DFT results

Formula & System & Functional & Remark & Result \\
\hline
Q³ α-cristobalite SiO₂(101) surface (4.9 SiOH nm⁻²) & gain peak (mostly the C-H stretch of CH bonded to two C and Ir) in the infrared difference spectrum (after less before, reacting groups only, field normal to the surface, 20 cm-1 line width) of the step O-H* + Ir(EtCp)(cod) → O-Ir(cod)* + EtCpH (cod = 1,5-cyclooctadiene), A_cell = 1.6 nm² & r²SCAN+rVV10 & such values missed their lab check in r2SCAN+rVV10; the product may have lower forms & harmonic wavenumber 3081 cm-1 \\
(0001) surface of β-Si₃N₄ bearing 6.0 NH₂ and 6.0 NH per square nanometer & band of the symmetric N-H stretch of weakly hydrogen-bonded NH2 bonded to Si (3 modes per cell) at the reacting site before the step N-H* + RuCp2 → N-Ru(C5H5)* + CpH, A_cell = 1.5 nm² & HSE06-D3(BJ) & such values missed their lab check in r2SCAN+rVV10 & harmonic wavenumber (intensity-weighted mean) 3548 cm-1 \\